First-principles data

We ran ωB97M-V//ωB97X-D3(BJ) on gaseous V(NH2)3 (name: triamidovanadium) and found that its spin multiplicity of the lowest electronic state is 3.

When the gas-phase insertion pathway from SiH2Cl2 + SiF2 to SiH2ClSiClF2 is calculated with transition-state theory with Eckart tunneling on r2SCAN-D4//ωB97X-D3(BJ) (remark: the same calculation in ωB97M-V missed its lab check on rates; may be far slower at low pressure), the log10(k∞/cm³ molecule⁻¹ s⁻¹) at 100 °C is -19.3, the log10(k∞/cm³ molecule⁻¹ s⁻¹) at 200 °C is -18.3, the log10(k∞/cm³ molecule⁻¹ s⁻¹) at 300 °C is -17.6 and the log10(k∞/cm³ molecule⁻¹ s⁻¹) at 400 °C is -17.1.

When H adlayer on the Si-terminated CoSi2(111) surface (1.12 nm² cell) is calculated with optB88-vdW//rev-vdW-DF2 (remark: not checked against measurements), the mean formation energy per adsorbate at 21.5 per nm², against H2(g) is -0.06 eV and the mean formation energy per adsorbate at 23.3 per nm², against H2(g) is 0.00 eV.

When gas-phase silyl group transfer between TiF4 and SiH2Cl2 producing Ti(SiHCl2)F3 and HF is calculated with PBE0-D3(BJ)//ωB97X-D3(BJ) (remark: not checked against measurements), the ΔrH(298 K) is 185.4 kJ/mol.

We ran DFT-r2SCAN on Zn in place of Si at the (011) twin boundary in C54-phase TiSi2 (0.88 solute atoms per nm², with a the shortest axis and c the longest) (remark: not checked against measurements) and found that its segregation energy from the same sort of site in bulk TiSi2 (negative if bound) at the most stable site is -0.19 eV.

When the ZrO + O⁺ dissociation channel of isolated ZrO2⁺ is calculated with ωB97M-V//ωB97X-D3(BJ) (remark: not checked against measurements; a ground state's spin is unsure; spin-contaminated), the dissociation energy D_0 is 11.20 eV.

When an O atom (bonded to 3 Al at 1.79 to 1.81 Å; 2.5 Å from the defect's centre; 2.6 Å into the amorphous Al2O3 from the interface) at an O vacancy (charge +2; 3.3 Å into the amorphous Al2O3 from the interface) in a stack of Al2O3 on In0.5Ga0.5As(001) (cation-term.) is calculated with HSE06 ΔSCF (remark: atoms' shifts narrowly missed their lab check; one small model of the interface; the alloy is an ordered stand-in), the O 1s core-level shift relative to the same atom in the defect-free structure is 0.96 eV.

We ran r2SCAN+rVV10 on one Cu atom on an otherwise adsorbate-free monoclinic HfO2(-111) slab and found that its distance to the closest O atom at the energetically most favorable site is 1.89 angstrom, its height above the topmost atom of the clean surface at the most stable adsorption site is 0.85 angstrom, its net Bader charge at the lowest-energy adsorption site is 0.09 e and its absolute Hirshfeld spin moment of the adatom at its most stable site is 0.59 μ_B.

When an O atom (neighbours Ga at 1.89 Å (which has 4 O), Zn at 1.93 Å (4 O), In at 2.02 Å (4 O); 3.0 Å from the defect) at an O vacancy holding one H (charge 0; as H on metal; the missing O was bonded to 2 In, 1 Ga and 1 Zn; nearest metals In at 1.9 Å, In at 2.1 Å, Zn at 2.2 Å, Ga at 3.3 Å and Ga at 3.4 Å) in amorphous InGaZnO4 is calculated with DFT-r2SCAN (remark: not checked against measurements; a learned potential made the glass; it may ionize in a larger cell; this form is never the stable one in HSE06), the ¹⁷O isotropic hyperfine coupling constant is -37.6 MHz, the ¹⁷O hyperfine tensor eigenvalue closest to zero is -26.9 MHz, the principal ¹⁷O HFCC (middle in magnitude) is -27.2 MHz and the oxygen-17 principal hyperfine parameter A of largest magnitude is -58.7 MHz.

We ran CCSD(T)//PBE0-D3(BJ) on the gas-phase reaction Ge(NMe2)4 → GeH(NMe2)3 + MeN=CH2 (remark: not checked against measurements) and found that its single-step barrier height in enthalpy at 298 K is 311.2 kJ/mol.

When a Ga atom (bonded to 4 O; 3.64 Å from the defect) at interstitial H (charge -1; as a hydroxyl; nearest metals Ga at 2.6 Å, Ga at 2.6 Å, Ga at 2.8 Å, Ga at 2.9 Å and Ga at 3.1 Å) in amorphous Ga2O3 is calculated with DFT-r2SCAN (remark: not checked against measurements; a learned potential made the glass; metals trap two of the electrons, and in HSE06 such forms are almost never as stable as charge +1; includes a lasting rearrangement of the glass; without the cell's charged background, about 0.2 eV higher per unit of positive charge; with the core hole its sign may differ), the initial-state chemical shift of the Ga 1s binding energy from its mean in the defect-free film is 0.14 eV and the initial-state chemical shift of the Ga 1s XPS binding energy from the same atom's defect-free value is -0.14 eV.

We ran DFT-HSE06 on a Si dangling bond (backed by three Si, a centre of the Pb family) near the interface of SiO2 layer on Si0.75Ge0.25(110) strained to match silicon in-plane (0.9 Å into the Si0.75Ge0.25 from interface 1, total charge 0, reaction: Si• + H2O → Si-OH + H) (remark: one path at one site in one model; the bonds that change differ from those named; the released atom ends up bonded, not free; not checked against measurements) and found that its transition-state energy relative to the isolated neutral dangling bond and gas-phase H2O is 0.91 eV and its energy change from the isolated neutral dangling bond and gaseous H2O to the final state is 0.16 eV.